crystal, space group, case, functional, surface energy [J/m^2]
YAg16Ga7B8S32, I-4, (110) surface plane, r²SCAN, 0.4